{"formula": "amorphous InGaZnO4", "case": "O atom (bonded to 2 Ga and 1 Zn; 3.91 Å from the defect) at interstitial H (charge -1; as a hydroxyl; nearest metals Ga at 2.5 Å, In at 2.7 Å, In at 2.9 Å, In at 2.9 Å and Zn at 3.0 Å)", "xc": "r2SCAN", "remark": "not checked against measurements; a learned potential made the glass; it may ionize in a larger cell; metals trap two of the electrons, and in HSE06 such forms are almost never as stable as charge +1; includes a lasting rearrangement of the glass; without the cell's charged background, about 0.2 eV higher per unit of positive charge; with the core hole its sign may differ", "initial-state chemical shift of the O 1s binding energy from its mean in the defect-free film [eV]": 0.38, "O 1s binding energy shift in the initial-state approximation, relative to the same atom without the defect [eV]": -0.02}
{"formula": "α-cristobalite SiO2(101) with 4.9 single silanols per nm²", "case": "surface O atom (bonded to H and Si, and to Hf of the adsorbate; 0.1 Å above the adsorbate-free surface's top heavy atom) beside the adsorbed product of the step O-Hf(C5H5)(NMe2)2* + H → O-Hf(C5H5)(NMe2)* + HNMe2 (earlier: HfCp(NMe2)3 binds at O-H and loses NMe2 as HNMe2), coverage 0.61 per nm²", "xc": "r2SCAN on r2SCAN+rVV10 geometries", "remark": "the product may have lower forms; less sure, as electrons probably drifted into a level that the hole pulls down", "Q_Bader of O (final state, incl. core-hole charge) [e]": -0.99}